DFT results

BaN2 [C2/c], -3.6% uniaxial strain along [100] | SCAN | calculated band gap: 0.0 eV
AgSbSe₂ [P4/mmm], uniaxial [110] strain of -0.75% | DFT (PBEsol) | calculated band gap: 0.0 eV; vs expt.: unstrained AgSbSe2 (Fm-3m): band gap 0.58 eV (298 K)
Fe₃Co₅ [Pmm2] | DFT-LDA | calculated band gap: 0.0 eV
LaPd₃ [Pm3̄m], at the lattice parameters of ScPd₃ | DFT (PBEsol) | calculated band gap: 0.0 eV; vs expt.: unstrained LaPd3 (Pm-3m): band gap 0 eV (a metal, no gap)
In2Sb2SeS2Te3, sheet | HSEsol | calculated band gap: 0.0 eV
hexagonal BN, (0001) in-plane biaxial strain of +1%, no out-of-plane cell relaxation | optB88-vdW | calculated band gap: 3.6 eV; vs expt.: unstrained BN (hexagonal (α-BN), P63/mmc): band gap 6.0 eV (approximate)
cubic BaTiO3 [Pm-3m] | PBE+U | calculated band gap: 2.2 eV; vs expt.: band gap 3.41 eV (thermal gap from high-temperature equilibrium conductivity (above 600 C), conductivity minimum vs PO2)
CoPt2Ni [Cm], -0.5% uniaxial strain along [100] | DFT (PBEsol) | calculated band gap: 0.0 eV
SnWO₅ [I4mm], at p = 3 GPa | HSE06@PBE | calculated band gap: 3.9 eV
cubic perovskite KNbO₃, under biaxial strain of -2% in the (001) plane | DFT (PBE) | calculated band gap: 1.6 eV
Mg₂SnZn₂O₅ [R3m] | PW91 (remark: doubtful: so small a gap may close between the k-points) | calculated band gap: 0.0 eV
ZrSnS₃Se [P3m1], under uniaxial strain of +1.5% in the [11̄00] direction, other dimensions fixed | HSE06@PBE | calculated band gap: 1.2 eV